Computed values

## Sr$_3$ZnTaNbO$_9$ in No. 156
GW (G0W0 from r²SCAN) results
theoretical minimum direct band gap: 5.201 eV

## Ta2FeCo2 in Immm, on the lattice of Zr2FeCo2
PBEsol results
average nearest-neighbor distance: 2.463 Å
mean distance between the tantalum site and the 15 closest atoms: 2.956 Å

## CaTiCl5 in C2/c
HSE06 results
volume: 27.2 Å3/atom

## Y$_4$PtAl$_3$ intermetallic in No. 25, -4.5% (010) biaxial strain, out-of-plane dimension fixed
MN12-L results
theoretical E$_{gap}$: 0.00 eV

## CsRbMgFeH6 in P3m1
rSCAN results
remark: doubtful
electron effective mass m*: 1.92 m0

## LaNi intermetallic in No. 63
PBEsol results
E$_{form}$: -0.29 eV per atom
expt.: formation enthalpy = -49.6 kJ/mol (CrB type)

## iron mononitride in No. 216, at the lattice parameters of ZnN
PBEsol results
average nearest-neighbor distance: 1.957 Å
mean distance between the iron site and the 4 closest atoms: 1.957 Å

## Hf$_5$Zn$_3$ intermetallic in No. 123
N12 results
density of states within about 0.2 eV of the Fermi energy: 0.665 states/eV per atom